Task: estimate the r2SCAN result for monoclinic Ca1 Ge2 Mg1 S6 [C2/c].
Answer: electrons per atom (filled shells, Ge 4s) 1.2, band centre from the valence band top (filled shells, Ge 4s) -10.43 eV, electrons per atom (filled shells, Ge 4p) 2.1, electrons per atom (filled shells, S 3p) 4.8 and band centre from the valence band top (filled shells, S 3p) -2.44 eV

Q: What does r2SCAN give for Y2NiAu3Ga4 [P-4m2]?
A: The electrons per atom (filled shells, Ga 4s) is 1.2, the band centre from the Fermi level (filled shells, Ga 4s) is -6.91 eV, the electrons per atom (filled shells, Ga 4p) is 2.5 and the band centre from the Fermi level (filled shells, Ga 4p) is -3.33 eV.

Task: estimate the r2SCAN result for hexagonal Ba1 Mg1 Sn1 [P6₃/mmc].
Answer: electrons per atom (filled shells, Ba 5p) 6.0, band centre from the valence band top (filled shells, Ba 5p) -14.13 eV, electrons per atom (filled shells, Sn 5s) 1.7, band centre from the valence band top (filled shells, Sn 5s) -7.03 eV, electrons per atom (filled shells, Sn 5p) 4.4 and band centre from the valence band top (filled shells, Sn 5p) -1.47 eV

Q: What does r²SCAN+U give for orthorhombic Ba4 Co1 O10 Ti2 [Cmce]?
A: The electrons per atom (filled shells, Ba 5p) is 5.9, the band centre from the valence band top (filled shells, Ba 5p) is -10.61 eV, the electrons per atom (filled shells, Co 3d) is 6.9, the band centre from the valence band top (filled shells, Co 3d) is -3.27 eV, the electrons per atom (filled shells, Ti 3d) is 2.0 and the band centre from the valence band top (filled shells, Ti 3d) is -2.81 eV.